Simulation summary

formula & system & method & remark & result \\
\hline
beta-silicon nitride & O_N-C_Si, charge 0, spin 1/2, on the N site with 3 Si at a mean 1.73 Å, about Cs symmetry, nucleus: O with 2 Si at 1.64 Å, part of the defect, 2.79 Å from the atom with the most spin & DFT-HSE06 & - & a_iso(¹⁷O) 0.25 MHz; anisotropic ¹⁷O hyperfine coupling constant b (A∥ = a + 2b) -0.36 MHz; electric quadrupole interaction constant eQV_zz/h of O-17 -5.66 MHz; EFG asymmetry parameter η 0.19; N↑ − N↓ in the atom's Voronoi cell 0.001 electrons \\
gas-phase dissociative electron attachment e⁻ + (CF3)2C=CH2 → CF3CCH2⁻ + CF3 & parent molecule: hexafluoroisobutene & B2GP-PLYP-D3(BJ)//ωB97X-D3(BJ) & not checked against measurements & thermochemical reaction threshold ΔE(0 K) 2.59 eV \\
hydrogen-passivated Si0.5Ge0.5(100)-(2×1) surface with a single H on every dimer atom & reaction Si2H6 → SiH2(SiH3)* + H* (opening one of the surface's Si-Ge bonds), 1.22 nm² periodic slab, gas held at 10 Pa & transition-state theory on ωB97M-V//r2SCAN+rVV10 & r2SCAN+rVV10 missed its lab check on sticking probabilities; one random arrangement of the alloy; with estimated vibrations & log₁₀ of the net reaction rate per surface site (s⁻¹) at 150 °C, side reactions ignored -19.6; log₁₀ of the net reaction rate per surface site (s⁻¹) at 250 °C, side reactions ignored -15.6; log₁₀ of the net reaction rate per surface site (s⁻¹) at 350 °C, side reactions ignored -12.8; log₁₀ of the net reaction rate per surface site (s⁻¹) at 450 °C, side reactions ignored -10.8 \\
amorphous Al2O3 with 7.2×10¹⁴ OH/cm² & reaction O-H* + Ru(cymene)(chd) → O-Ru(chd)(cymene·H)* (Ru(cymene)(chd) = (1,3-cyclohexadiene)(p-cymene)ruthenium), 1.11 nm² periodic slab, gas held at 10 Pa & transition-state theory on ωB97M-V//r2SCAN+rVV10 & r2SCAN+rVV10 missed its lab check on sticking probabilities; a lower path may exist; an approximate top, which may be no true saddle; crowded by its periodic images; includes a surface proton's move; one patch of a glass that a learned potential made; the product can fall back, so it assumes a further step that takes 1 s; the slab has a lower form & log₁₀ of the net reaction rate per surface site (s⁻¹) at 150 °C, side reactions ignored -17.1; log₁₀ of the net reaction rate per surface site (s⁻¹) at 250 °C, side reactions ignored -16.1; log₁₀ of the net reaction rate per surface site (s⁻¹) at 350 °C, side reactions ignored -16.0; log₁₀ of the net reaction rate per surface site (s⁻¹) at 450 °C, side reactions ignored -16.0 \\